gas-phase reaction Al(iBu)3 → Al(iBu)2 + iBu
functional: ωB97M(2)//PBE0-D3(BJ)
remark: not checked against measurements
bond dissociation enthalpy (BDE) at 298 K: 337.7 kJ/mol

amorphous InGaZnO₄ with a low mass density of 5.53 g cm⁻³, O atom (bonded to 1 In, 1 Ga and 1 Zn at 1.88 to 2.05 Å), defect-free, quenched sample 7
functional: HSE06 on r2SCAN geometries
remark: such values missed their lab check; a learned potential made the glass; the sign means little, as η is near 1
¹⁷O quadrupole coupling constant (C_Q): -4.91 MHz

reaction Mo(PF3)6(g) + 9 H2(g) + 6 NH3(g) → Mo(s) + 3 N2(g) + 6 PH3(g) + 18 HF(g)
functional: ωB97M-V with measured sublimation enthalpies
remark: this method missed its lab check
reaction enthalpy at 298 K: 14.77 eV

two-atom system of uncharged Sn and Xe in free space, lowest electronic state found, relative to the separate atoms
functional: scalar-relativistic LDA
remark: not checked against measurements
V(r = 2.4 Å): 1.209 eV
V(r = 2.6 Å): 0.247 eV
V(r = 2.8 Å): -0.171 eV
V(r = 3 Å): -0.317 eV
V(r = 3.25 Å): -0.326 eV